Crystal  Space group  Case  Functional  Remark  Result
BPt₄Y  P6/mmm  in the YNi₄B lattice  DFT (PBEsol)  -  average distance from each atom to its closest neighbor 2.218 angstrom; d_avg (Pt site to first-shell neighbours) 2.238 angstrom
Zr4CrC2N3  I4/mmm  on the lattice of Zr4TiC2N3  LDA (VWN)  -  net magnetic moment μ 0.26 μ_B/atom
HfNb3O8  Immm  -2% biaxial strain in the (001) plane  DFT (PBE)  -  cell volume per atom 11.8 A^3/atom
HfN₃Zr₂  P3̄m1  -  DFT (PBEsol)  -  ρ_calc 9.582 g/cc; average distance from each atom to its closest neighbor 2.253 angstrom; a-axis length 3.203 angstrom; c lattice constant 7.859 angstrom; average Zr-site bond length (6 nearest neighbors) 2.277 angstrom
ordered Hf₀.₅Zr₀.₅Se₂  P2₁/m  -2% [100] uniaxial strain  DFT (PBE)  -  reciprocal of the direction-averaged inverse hole effective mass 0.293 m_0; energy relative to the unstrained structure 2.266 meV/atom; uniaxial stress (+ tensile, − compressive) -1.481 GPa
NbO₄Zr  P4̄m2  -  MACE-MPA-0 (machine-learned potential)  without LO-TO splitting  maximum zone-center phonon frequency (no LO-TO splitting) 566 cm-1
KNaS₆Ta₂  P4/mmm  -  r2SCAN meta-GGA  -  lowest optical phonon frequency at Γ (imaginary shown as negative) -73.76 cm-1
LiSbSe₂  Pmmm  -  r2SCAN meta-GGA  -  energy relative to the I41/amd ordering 50.66 meV/atom
Cd₂Hg₃Se₂Te₃  Imm2  +1.5% equibiaxial strain in (001)  DFT (PBEsol)  -  a-axis length 4.576 angstrom; cell parameter along the b axis 4.577 angstrom; c lattice constant 30.85 angstrom; ρ_calc 7.027 g/cc; average distance from each atom to its closest neighbor 2.734 angstrom; minimum distance from Se to its nearest neighbors 2.675 angstrom
Al₃As₂P  I4̄m2  -  r2SCAN0  -  computed electronic band gap 3.02 eV
ordered SnS₁.₅Se₀.₅  Imm2  uniaxial strain ∥ [100]: +2.4%, transverse dimensions constant  PET-OMAD-S (machine-learned potential)  -  energy relative to the unstrained structure 3.191 meV/atom; uniaxial stress (+ tensile, − compressive) 1.767 GPa
AsInNSb  P3m1  in the InGaNAs lattice  DFT (PBEsol)  -  electronic density of states near the Fermi level (within about 0.2 eV) 0.352 states/eV per atom
AsHLi₄  I4₁/a  -1.5% [001] uniaxial strain  AM05  -  conduction-band effective mass 0.31 m_0
AlAs₂B  Amm2  -  PET-OMAD-S (machine-learned potential)  doubtful: it includes the strain energy of another functional's geometry  heat of formation 0.41 eV atom⁻¹
Ge₄ScV  F222  -  DFT-LDA  -  electronic density of states near the Fermi level (within about 0.2 eV) 0.454 states/eV per atom
AlMnO₆Sc₂  P4/mmm  pressurized to 8 GPa  DFT (PBE)  -  net magnetic moment μ 0.24 μ_B/atom